{"formula": "Ca2Ti3O8(110)", "sg": "C2/m", "case": "slab thickness = 15.7 Å", "xc": "PBEsol", "ionization potential [eV]": 6.11}
{"formula": "MgLa2SiO6", "sg": "I4/m", "xc": "PBEsol+D3(BJ)", "remark": "doubtful: it includes the strain energy of another functional's geometry", "ΔH_f [eV atom⁻¹]": -3.41}
{"formula": "ZrTiO4(001)", "sg": "P21", "case": "slab thickness = 5.1 Å", "xc": "SCAN", "ionization potential [eV]": 4.88}
{"formula": "RbAgPtF6", "sg": "P312", "xc": "HSE12s", "calculated widest gap in the density of states around E_F [eV]": 4.572, "calculated gap between the highest occupied and lowest unoccupied levels [eV]": 4.572}